Q: What does PBEsol give for β-Ga2O3 (space group C2/m) (-1% biaxial strain in the (001) plane)?
A: The energy relative to the unstrained cell is 2.132 meV/atom and the mean in-plane stress, positive in tension is -3.215 GPa.

Task: estimate the PBEsol result for ordered MgZn₀.₅Cd₀.₅PtO₄ (space group Imm2) (uniaxial strain ε = -0.5% along [010]).
Answer: energy relative to the unstrained cell 0.197 meV/atom and uniaxial stress, positive in tension -1.074 GPa

Task: estimate the r2SCAN+D4 result for ordered Mg₀.₂Cd₀.₈O (space group I4̄) (uniaxial strain ε = -2.25% along [001]).
Answer: energy relative to the unstrained cell 0.596 meV/atom and uniaxial stress, positive in tension -0.516 GPa

Q: What does CHGNet 0.3.0 (machine-learned potential) give for Ba2MgInZn2Ga4 (space group C222) (-1% biaxial strain in the (001) plane)?
A: The energy relative to the unstrained cell is 0.475 meV/atom and the mean in-plane stress, positive in tension is -0.299 GPa.

Task: estimate the PET-MAD-S 1.6 (machine-learned potential) result for ordered AlP₀.₅As₀.₅ (space group P4̄m2) (uniaxial strain ∥ [001]: +2.4%, transverse dimensions constant).
Answer: energy relative to the unstrained cell 4.434 meV/atom and uniaxial stress, positive in tension 2.668 GPa

Q: What does PBEsol give for Li₆S₂Se (space group I4/mmm) (ε_biax = -0.75% in the (001) plane)?
A: The energy relative to the unstrained cell is 0.503 meV/atom and the mean in-plane stress, positive in tension is -0.684 GPa.

Q: What does WC give for zinc-blende CdSe (space group F-43m) (-2.4% uniaxial strain along [111], other dimensions held)?
A: The energy relative to the unstrained cell is 5.764 meV/atom and the uniaxial stress, positive in tension is -2.003 GPa.

Task: estimate the vdW-DF-C09 result for the hafnium zirconium tin selenide HfZrSnSe₆ (space group P312) (ε_biax = -1.5% in the (0001) plane).
Answer: energy relative to the unstrained cell 4.464 meV/atom and mean in-plane stress, positive in tension -2.010 GPa

Task: estimate the PBEsol result for tantalum(V) oxide (Ta₂O₅) (space group C2/m) (ε_biax = +2% in the (100) plane).
Answer: energy relative to the unstrained cell 6.036 meV/atom and mean in-plane stress, positive in tension 2.674 GPa

Q: What does PBEsol give for Al2BPAs2 (space group P3m1) (+1% biaxial strain in the (0001) plane, other dimensions held)?
A: The energy relative to the unstrained cell is 2.149 meV/atom and the mean in-plane stress, positive in tension is 1.818 GPa.

Q: What does rVV10 give for the scandium gallium zinc oxide ScGaZnO₄ (space group R3m) ((0001) in-plane biaxial strain of +1.5%, no out-of-plane cell relaxation)?
A: The energy relative to the unstrained cell is 5.492 meV/atom and the mean in-plane stress, positive in tension is 5.341 GPa.

Task: estimate the WC result for lead hafnium oxide (PbHfO₃) (space group R3m) (ε_biax = -2.25% in the (0001) plane).
Answer: energy relative to the unstrained cell 13.27 meV/atom and mean in-plane stress, positive in tension -6.556 GPa

Q: What does r2SCAN+rVV10 give for barium zinc oxide (BaZnO₂) (space group P3₁21) (uniaxial strain ε = -1% along [11̄00])?
A: The energy relative to the unstrained cell is 0.468 meV/atom and the uniaxial stress, positive in tension is -0.882 GPa.

Q: What does PET-OMAD-S (machine-learned potential) give for Ga3Al2P2Sb3 (space group R3m) (+0.5% biaxial strain in the (0001) plane)?
A: The energy relative to the unstrained cell is 0.489 meV/atom and the mean in-plane stress, positive in tension is 0.632 GPa.

Q: What does PET-OMAD-S (machine-learned potential) give for the beryllium mercury telluride Be₃HgTe₄ (space group P4̄3m) (ε_biax = -3% in the (110) plane)?
A: The energy relative to the unstrained cell is 14.11 meV/atom and the mean in-plane stress, positive in tension is -3.042 GPa.

Q: What does PET-MAD-S 1.6 (machine-learned potential) give for half-Heusler TaIrGe (ε_biax = +1% in the (110) plane)?
A: The energy relative to the unstrained cell is 3.731 meV/atom and the mean in-plane stress, positive in tension is 3.220 GPa.

Task: estimate the r2SCAN+D3(BJ) result for tetraarsenic triselenide (As₄Se₃) (space group R3̄m) (uniaxial strain ε = +1.5% along [11̄00]).
Answer: energy relative to the unstrained cell 1.313 meV/atom and uniaxial stress, positive in tension 1.232 GPa

Task: estimate the r²SCAN result for zinc germanium dinitride (ZnGeN₂) (space group I4̄2d) ((001) in-plane biaxial strain of +1%, no out-of-plane cell relaxation).
Answer: energy relative to the unstrained cell 2.652 meV/atom and mean in-plane stress, positive in tension 3.912 GPa

Q: What does PET-OMAD-S (machine-learned potential) give for the strontium copper silver arsenide Sr₃CuAg₂As₃ (space group R32) (ε_biax = -2% in the (101̄0) plane)?
A: The energy relative to the unstrained cell is 7.096 meV/atom and the mean in-plane stress, positive in tension is -2.462 GPa.

Q: What does SevenNet-0 (machine-learned potential) give for Sr₂CuInO₃S (space group P4/nmm) (ε_biax = +0.8% in the (001) plane)?
A: The energy relative to the unstrained cell is 0.964 meV/atom and the mean in-plane stress, positive in tension is 1.143 GPa.

Task: estimate the BLYP+D3(BJ) result for ordered In₀.₂Al₀.₈P (space group R3m) ((0001) in-plane biaxial strain of +1%, no out-of-plane cell relaxation).
Answer: energy relative to the unstrained cell 2.627 meV/atom and mean in-plane stress, positive in tension 1.896 GPa

Q: What does optB88-vdW give for rutile SnO2 (space group P42/mnm) (+2.4% uniaxial strain along [100])?
A: The energy relative to the unstrained cell is 2.458 meV/atom and the uniaxial stress, positive in tension is 2.599 GPa.

Q: What does PBEsol give for ordered Sn₁.₅Si₁.₅Pb (space group P3m1) (ε_biax = +0.5% in the (101̄0) plane)?
A: The energy relative to the unstrained cell is 0.487 meV/atom and the mean in-plane stress, positive in tension is 0.511 GPa.

Q: What does PBEsol+U give for CuAgB₂S₄ (space group I4̄) (ε_biax = +1.2% in the (100) plane)?
A: The energy relative to the unstrained cell is 1.829 meV/atom and the mean in-plane stress, positive in tension is 1.701 GPa.

Task: estimate the r²SCAN result for HfAuGa (space group F-43m) (+1% biaxial strain in the (001) plane).
Answer: energy relative to the unstrained cell 2.032 meV/atom and mean in-plane stress, positive in tension 1.666 GPa

Task: estimate the r2SCAN+D4 result for Ca3SiO (space group Imma) (-3.6% uniaxial strain along [010], other dimensions held).
Answer: energy relative to the unstrained cell 12.83 meV/atom and uniaxial stress, positive in tension -5.758 GPa

Task: estimate the r²SCAN result for the strontium magnesium zinc fluoride SrMgZn₂F₈ (space group Cmmm) (ε_biax = +0.8% in the (001) plane).
Answer: energy relative to the unstrained cell 0.759 meV/atom and mean in-plane stress, positive in tension 1.152 GPa

Task: estimate the MS-B86bl result for Ga3AlN4 (space group P-43m) (+2.4% biaxial strain in the (001) plane).
Answer: energy relative to the unstrained cell 7.863 meV/atom and mean in-plane stress, positive in tension 6.136 GPa

Task: estimate the PET-OMat-S (machine-learned potential) result for Hf3N4 (space group C2/m) (-0.75% biaxial strain in the (001) plane).
Answer: energy relative to the unstrained cell 1.841 meV/atom and mean in-plane stress, positive in tension -2.985 GPa

Task: estimate the vdW-DF-cx result for the Li-V-Co-Al compound LiVCoAl (space group F4̄3m) ((001) in-plane biaxial strain of +2.4%, no out-of-plane cell relaxation).
Answer: energy relative to the unstrained cell 13.17 meV/atom and mean in-plane stress, positive in tension 7.279 GPa

Q: What does MEAM (force field) give for the Mo-Pt compound MoPt₂ (space group Immm) (ε_biax = -0.8% in the (100) plane)?
A: The energy relative to the unstrained cell is 2.737 meV/atom and the mean in-plane stress, positive in tension is -3.833 GPa.

Q: What does rev-vdW-DF2 give for RbAlPH (space group P6₃mc) (ε_biax = -1.5% in the (0001) plane)?
A: The energy relative to the unstrained cell is 3.327 meV/atom and the mean in-plane stress, positive in tension is -1.663 GPa.